{"formula": "Ag3AsSe4", "sg": "Pmn2_1", "case": "(110) surface plane", "xc": "r2SCAN", "surface energy [J/m2]": 0.20}
{"formula": "NaLa(SO4)2", "sg": "P-1", "xc": "BSE on r²SCAN", "linear dichroism of the O K edge [Mb]": 4.66, "depth of the O K edge's first peak under the conduction band by the Bethe-Salpeter equation [eV]": 0.4}